Calculated properties

[MACE-MPA-0 (machine-learned potential)] Rb2CuBr3Cl (Amm2) (remark: not the ground state; without LO-TO splitting): highest zone-center phonon frequency = 255 cm⁻¹
[HISS] Al₂Ru₃W (P4/mmm, #123), -2% equibiaxial strain in (100) (remark: without LO-TO splitting): highest zone-center phonon frequency = 442 cm⁻¹
[PET-OMAD-S (machine-learned potential)] BaN₂Zr (P4/nmm, #129) (remark: without LO-TO splitting): highest zone-center phonon frequency = 686 cm⁻¹
[r2SCAN meta-GGA] NaScPb2O6 (R3), -0.5% biaxial strain in the (10-10) plane (remark: without LO-TO splitting): highest zone-center phonon frequency = 592 cm⁻¹